Calculated properties

r2SCAN meta-GGA run on tetragonal ErFe2B2 (I4/mmm, No. 139) (remark: 4f moments left out) finished: largest atomic moment = 1.83 μB, magnetisation = 0.66 T, size of the spin polarisation at Fermi level = 29 %, lead of parallel spins over the best other order = 8 meV per magnetic atom
r²SCAN+rVV10 run on monoclinic Cu2SiTe2Se(1 1 0) slab (Cc, No. 9) finished: surface energy = 0.46 J/m²
HSE06 hybrid DFT run on LaTeI (Pmmn) finished: calculated band gap = 2.65 eV
HSE06+D3 run on tetragonal ordered In0.75Ga0.25Sb (I-42m, No. 121) finished: volume = 31.8 Å³ per atom
HSE06 hybrid DFT run on rhombohedral GaVF6 (R-3, No. 148) finished: free path beyond which half of the heat is carried at 300 K by the Boltzmann equation in HSE06 = 12.1 nm, share of the heat-carrying phonons' scattering that is by four-phonon collisions at 300 K by the Boltzmann equation in HSE06 = 10.8 %
r2SCAN meta-GGA run on monoclinic Ho2C2Te (C2/m, No. 12) finished: shear modulus = 42 GPa, Young's modulus = 108 GPa
r2SCAN meta-GGA run on Y3PbC (Pm-3m) finished: density = 6.82 g/cm³, energy above competing phases = -26 meV/atom, cohesive energy = 5.28 eV/atom, states at Fermi level = 0.45 per eV per atom
DFT (PBEsol) run on orthorhombic LaAg4Ga2(0 1 0) slab (Cmmm, No. 65) finished: work function = 3.98 eV
r2SCAN meta-GGA run on triclinic LiNb2O5 (P-1, No. 2) (remark: the magnetic order is undecided) finished: largest atomic moment = 0.40 μB, magnetisation = 0.13 T, lead of parallel spins over the best other order = 3 meV per magnetic atom
r²SCAN+rVV10 run on rhombohedral Ca3Au4 (R-3, No. 148) finished: width of the hyperbolic range of photon energy = 0.00 eV, chroma C* = 1, lightness L* = 80, redness a* = 1, yellowness b* = 1, least plasma energy over polarisations = 3.49 eV
r²SCAN with independent particles and HSE06's gap run on monoclinic SrSnGeO5 (C2/c, No. 15) finished: Abbe number = 44.6, spread of the onset of absorption between polarisations = 0.26 eV, electronic permittivity by independent particles = 3.23, limiting solar efficiency of a film 500 nm thick = 0.0 %, absorption coefficient at 589 nm = 0.00 per μm
r²SCAN+rVV10 run on monoclinic CuIn5S8 (C2, No. 5) finished: magnetic moment = 0.00 μB per atom
r2SCAN meta-GGA run on NiWO4 (P21/c) finished: magnetic moment = 0.00 μB per atom
Meep, on r²SCAN run on hexagonal LuMn6Ge6 (P6/mmm, No. 191) finished: wire-grid extinction ratio at 365 nm = 34.9 dB, wire-grid transmittance at 365 nm = 64 %
Boltzmann equation in r²SCAN+rVV10, with Mg's mass set to 89 run on Mg2CdZnSe4 (I-42m), temperature: 300, mass of: Mg, mass: 89.0 finished: share of the lattice thermal conductivity that is tunnelling between modes at 300 K by the Boltzmann equation in r2SCAN, with one element's mass changed = 1.89 %, share of the heat-carrying phonons' scattering that is by four-phonon collisions at 300 K by the Boltzmann equation in r2SCAN, with one element's mass changed = 15.6 %, free path beyond which half of the heat is carried at 300 K by the Boltzmann equation in r2SCAN, with one element's mass changed = 123.2 nm, lattice thermal conductivity along a at 300 K by the Boltzmann equation in r2SCAN, with one element's mass changed = 7.58 W/(m K), lattice thermal conductivity along b at 300 K by the Boltzmann equation in r2SCAN, with one element's mass changed = 7.58 W/(m K), lattice thermal conductivity along c at 300 K by the Boltzmann equation in r2SCAN, with one element's mass changed = 7.21 W/(m K)
Boltzmann equation in the hybrid HSE06, with Ra's mass set to 137.3 run on RaCu2O2 (I41/amd), temperature: 300, mass of: Ra, mass: 137.3 finished: mean lattice thermal conductivity at 300 K by the Boltzmann equation in HSE06, with one element's mass changed = 2.96 W/(m K), lattice thermal conductivity in its best direction at 300 K by the Boltzmann equation in HSE06, with one element's mass changed = 3.48 W/(m K), lattice thermal conductivity in its worst direction at 300 K by the Boltzmann equation in HSE06, with one element's mass changed = 1.92 W/(m K), ratio of the best direction's lattice thermal conductivity to the worst's at 300 K by the Boltzmann equation in HSE06, with one element's mass changed = 1.81, mean lattice thermal conductivity with one isotope of each element at 300 K by the Boltzmann equation in HSE06, with one element's mass changed = 2.98 W/(m K), mean width of the phonons, as a share of their frequency, at 300 K by the Boltzmann equation in HSE06, with one element's mass changed = 3.98 %
r2SCAN meta-GGA run on LaMo5O8 (P21/c) finished: formation energy = -2.24 eV per atom
phonons alone in r²SCAN, at 300 K run on Sc6Se2S3 (C2/m) finished: mean free path of electrons at 300 K in r2SCAN, with any correction for spin-orbit coupling = 5.2 nm, phonon-limited resistivity at 300 K = 58.43 μΩ cm
r²SCAN+rVV10 run on orthorhombic TlAsO2 (Pca21, No. 29) finished: bulk modulus = 25 GPa
Meep, on r²SCAN run on Tm3Fe2Ge3 (Cmcm) finished: wire-grid extinction ratio at 365 nm = 25.4 dB, wire-grid transmittance at 365 nm = 65 %
perturbation theory (r²SCAN) run on tetragonal Cu2GaBS4 (I-4, No. 82) finished: electronic permittivity, as AMSET was given it = 7.5
r²SCAN+DMFT at 600 K with a fixed double counting, paramagnetic, with an assumed rate for phonons run on CsCl-type MnHg (Pm-3m) finished: resistivity at 600 K by DMFT = 141 μΩ cm, paramagnet's Seebeck coefficient at 600 K by DMFT = 45 μV/K
G₀W₀@r²SCAN, with spin-orbit coupling where it matters, averaged at 300 K, over all directions run on tetragonal ordered MgSe0.5S0.5 (P-4m2, No. 115) finished: mean hole mass by G0W0 = 1.402 mₑ
r2SCAN meta-GGA run on orthorhombic RuZn5 (Immm, No. 71) finished: formation energy = -0.14 eV per atom
r2SCAN meta-GGA run on rhombohedral ordered Sr0.8Ca0.2O (R-3m, No. 166), temperature: 600 finished: lattice thermal conductivity along c at 600 K by the Boltzmann equation in r2SCAN = 3.29 W/(m K)
r²SCAN0 run on tetragonal Li2PdF6 (P42/mnm, No. 136) finished: calculated least direct gap = 5.62 eV, density = 4.15 g/cm³, energy above competing phases = -137 meV/atom; vs experiment: density = 4.02 g/cm³ (Na2SnF6 type, X-ray)
HSE06+D3 run on trigonal Sb2Se (P-3m1, No. 164) finished: formation energy = -0.13 eV per atom
r²SCAN+rVV10 run on cubic Hf3TlC (Pm-3m, No. 221) finished: volume = 18.1 Å³ per atom
DFT (PBEsol) run on monoclinic FeSb4 (C2/m, No. 12) finished: density = 7.37 g/cm³, energy above competing phases = 74 meV/atom, states at Fermi level = 0.39 per eV per atom
r2SCAN meta-GGA run on trigonal Nd3Ga3Al2SnO14 (P321, No. 150) finished: volume = 12.8 Å³ per atom
r²SCAN+U run on ferberite (FeWO4) finished: density = 7.46 g/cm³, energy above competing phases = -78 meV/atom; vs experiment: density = 7.5 g/cm³ (ferberite, specific gravity)
r2SCAN meta-GGA run on tetragonal BiScO4(3 1 0) slab (I41md, No. 109) (remark: may be polar) finished: surface energy = 1.21 J/m²